Q: What does r²SCAN give for InSb (space group F-43m) (in shear on (111) along [11-2], other stresses relaxed)?
A: The relative change in shear-plane spacing at 1.4% shear strain is 0.0 %, the relative change in shear-plane spacing at 3.5% shear strain is 0.0 %, the relative change in shear-plane spacing at 7% shear strain is 0.0 %, the relative change in shear-plane spacing at 10.5% shear strain is 0.0 %, the relative change in shear-plane spacing at 14% shear strain is 0.0 % and the relative change in shear-plane spacing at 17.5% shear strain is 0.0 %.

Task: estimate the r²SCAN result for an ordered alloy with selenium at a site fraction x = 1/16 on the silicon sublattice of Si (space group Fd-3m, #227) (electrically neutral R3m cell of Si15Se, shear loading along [11-2] on (111), fully relaxed apart from the imposed shear) (remark: the structure may change to another form before the highest stress; the cell distorts with no load, and only one orientation of that was followed; a metastable form, as the cell has a lower one with no load).
Answer: relative change in shear-plane spacing at 33.2% shear strain -0.9 %, relative change in shear-plane spacing at 36.8% shear strain -1.3 %, relative change in shear-plane spacing at 37.6% shear strain -1.3 %, relative change in shear-plane spacing at 38.5% shear strain -1.4 %, relative change in shear-plane spacing at 39.4% shear strain -1.5 % and relative change in shear-plane spacing at 40.2% shear strain -1.6 %

Q: What does r²SCAN give for Co1 Sn1 (space group P6/mmm, #191) (CoSn prototype, fully relaxed shear in the (0001)[-12-10] slip system) (remark: run without spin, though a magnetic state lies lower at the highest stress)?
A: The relative change in shear-plane spacing at 21% shear strain is 3.2 %, the relative change in shear-plane spacing at 24.5% shear strain is 4.1 %, the relative change in shear-plane spacing at 28% shear strain is 5.1 %, the relative change in shear-plane spacing at 31.5% shear strain is 6.1 % and the relative change in shear-plane spacing at 35% shear strain is 7.1 %.

Q: What does r²SCAN give for Al3 Sc1 (space group Pm-3m, #221) (Cu3Au-type structure, (111) biaxial tension, in-plane strains equal, out-of-plane direction relaxed) (remark: past the first instability in r2SCAN)?
A: The perpendicular strain ε⊥ at an in-plane biaxial strain of 12% is -4.8 %, the perpendicular strain ε⊥ at an in-plane biaxial strain of 14% is -5.7 %, the perpendicular strain ε⊥ at an in-plane biaxial strain of 16% is -6.6 %, the perpendicular strain ε⊥ at an in-plane biaxial strain of 18% is -7.4 %, the perpendicular strain ε⊥ at an in-plane biaxial strain of 20% is -8.1 % and the perpendicular strain ε⊥ at an in-plane biaxial strain of 22% is -8.9 %.

Q: What does r²SCAN give for Cd1 Te1 (space group F-43m, #216) (sheared along [1-10] on (110), cell otherwise free to relax)?
A: The relative change in shear-plane spacing at 21% shear strain is -2.9 %, the relative change in shear-plane spacing at 24.5% shear strain is -3.9 %, the relative change in shear-plane spacing at 28% shear strain is -5.0 %, the relative change in shear-plane spacing at 31.5% shear strain is -6.2 %, the relative change in shear-plane spacing at 35% shear strain is -7.5 % and the relative change in shear-plane spacing at 38.5% shear strain is -8.6 %.

Q: What does r²SCAN give for W (space group Pm-3n) (A15 structure, in shear on (001) along [110], other stresses relaxed)?
A: The relative change in shear-plane spacing at 21% shear strain is 0.8 % and the relative change in shear-plane spacing at 24.5% shear strain is 1.0 %.

Task: estimate the r²SCAN result for Co1 Si2 (space group Fm-3m, #225) (fluorite structure, P = −2 GPa, (001)[110] shear, remaining stress components relaxed, shear stress and strain measured from the hydrostatically stretched reference) (remark: the structure may change to another form before the highest stress; past the first instability in r2SCAN).
Answer: relative change in shear-plane spacing at 14.9% shear strain -1.4 %, relative change in shear-plane spacing at 15.8% shear strain -1.5 %, relative change in shear-plane spacing at 17.5% shear strain -1.5 %, relative change in shear-plane spacing at 21% shear strain -1.4 %, relative change in shear-plane spacing at 24.5% shear strain -1.2 % and relative change in shear-plane spacing at 28% shear strain -0.8 %

Q: What does r²SCAN give for Ga1 N1 (space group F-43m, #216) (sheared along [1-10] on (111), cell otherwise free to relax)?
A: The relative change in shear-plane spacing at 38.5% shear strain is -1.8 % and the relative change in shear-plane spacing at 42% shear strain is -2.1 %.

Q: What does r²SCAN give for Al1 N1 (space group F-43m, #216) (sheared along [11-2] on (111), cell otherwise free to relax)?
A: The relative change in shear-plane spacing at 21% shear strain is -0.8 %, the relative change in shear-plane spacing at 24.5% shear strain is -1.2 %, the relative change in shear-plane spacing at 28% shear strain is -1.6 %, the relative change in shear-plane spacing at 31.5% shear strain is -1.9 %, the relative change in shear-plane spacing at 35% shear strain is -2.3 % and the relative change in shear-plane spacing at 38.5% shear strain is -2.6 %.

Task: estimate the r²SCAN result for NiAl (space group Pm-3m) (under a constant hydrostatic tension of 2 GPa, in shear on (110) along [001], other stresses relaxed, stress and strain counted from the hydrostatic state) (remark: past the first instability in r2SCAN).
Answer: relative change in shear-plane spacing at 21% shear strain 6.4 %, relative change in shear-plane spacing at 24.5% shear strain 7.9 %, relative change in shear-plane spacing at 28% shear strain 9.6 % and relative change in shear-plane spacing at 31.5% shear strain 11.2 %

Q: What does r²SCAN give for Ru (space group Fm-3m) (in biaxial tension in (100), equal strains in the plane, free along its normal) (remark: run without spin, though a magnetic state lies lower at the highest stress; past the first instability in r2SCAN)?
A: The perpendicular strain ε⊥ at an in-plane biaxial strain of 13% is -12.9 % and the perpendicular strain ε⊥ at an in-plane biaxial strain of 14% is -22.6 %.

Q: What does r²SCAN give for Ca1 O1 (space group Fm-3m, #225) (sheared along [110] on (001), cell otherwise free to relax)?
A: The relative change in shear-plane spacing at 1.4% shear strain is 0.0 %, the relative change in shear-plane spacing at 3.5% shear strain is 0.0 %, the relative change in shear-plane spacing at 7% shear strain is 0.1 %, the relative change in shear-plane spacing at 10.5% shear strain is 0.3 %, the relative change in shear-plane spacing at 14% shear strain is 0.6 % and the relative change in shear-plane spacing at 17.5% shear strain is 0.9 %.

Task: estimate the r²SCAN+rVV10 result for S2 W1 (space group P6_3/mmc, #194) (2H, (0001)[1-100] shear, all other stress components relaxed).
Answer: relative change in shear-plane spacing at 5.7% shear strain 0.7 %, relative change in shear-plane spacing at 6.1% shear strain 0.7 % and relative change in shear-plane spacing at 7% shear strain 0.9 %

Q: What does r²SCAN give for TaAl3 (space group I4/mmm) (D022 structure, under a constant hydrostatic pressure of 4 GPa, in shear on (001) along [010], other stresses relaxed, stress and strain counted from the hydrostatic state)?
A: The relative change in shear-plane spacing at 21% shear strain is 3.5 %.